Computed values

Q: What does transition-state theory on RPBE//r2SCAN+rVV10 give for the etch step CHF3(g) → CHF2 (on 1 O) + F (on 1 W) (CHF3 breaking its C-F bond) on clean monoclinic WO3(001) surface (cell area 1.08 nm²) (remark: not checked against measurements; a lower path may exist)?
A: The log10 of the rate per vacant site in s⁻¹ for barrier crossing from the gas phase, 1 Torr and 25 °C is -35.9, the log10 of the rate per vacant site in s⁻¹ for barrier crossing from the gas phase, 1 Torr and 250 °C is -20.0 and the log10 of the rate per vacant site in s⁻¹ for barrier crossing from the gas phase, 1 Torr and 600 °C is -11.4.